Simulation summary

[r2SCAN+rVV10] chlorine-passivated Si(100)-2×1 surface with one chlorine atom on each dimer atom, etch step (*Si)2(*SiCl)SiCl + HF(g) → (*Si)2(*SiCl)SiF + HCl(g) (HF replacing Cl), A_cell = 1.18 nm²: difference in outward supercell dipole between the transition state and the starting surface (TS minus surface) = 0.10 e Å, charge q on the reacting Si at the TS geometry by Hirshfeld partitioning = 0.14 e, charge q on the reacting Cl at the TS geometry by Hirshfeld partitioning = -0.03 e, charge q on the reacting F at the TS geometry by Hirshfeld partitioning = -0.15 e, charge q on the reacting H at the TS geometry by Hirshfeld partitioning = 0.09 e, Δμ_⊥ per cell (outward positive, post-step minus pre-step surface, any gas product gone) = -0.03 e Å
[DFT-PBEsol] hcp Co [No. 194], substitutional W dopant (remark: the same calculation in RPBE missed its lab check): relaxation volume ΔV_rel = 3.4 Å³, rate of change of formation energy with (001) in-plane biaxial tensile strain = -91 meV/%, ∂E_form/∂ε for [100] uniaxial loading with free lateral relaxation, tensile strain positive = -27 meV/%
[RPBE on r2SCAN+rVV10 geometries] a shorted capacitor of polar (Pca21) Hf0.5Zr0.5O2 (001) between Mo(110) electrodes, 8 cation planes thick, ordered alloy, at -1% biaxial strain, bcc Mo strained to fit the film, abrupt single-domain model, polarization counted from cubic fluorite (remark: not checked against measurements): electric field across the film thickness (negative when opposing the polarisation) = 0.0 MV/cm
[r2SCAN+rVV10 on rev-vdW-DF2 geometries] hydroxylated α-Al2O3(0001), with 15.3 bridging OH per nm², ordered monolayer of the silanetriol C2H8O3Si (O-H* + R-Si(OH)3 → O-Si(OH)2R* + H2O, R = ethyl) (remark: not checked against measurements; the silanes aren't cross-linked; a small difference, which magnifies errors): differential reaction energy per molecule from 3.41 to 5.11 molecules/nm² (negative = favorable) = 0.9 eV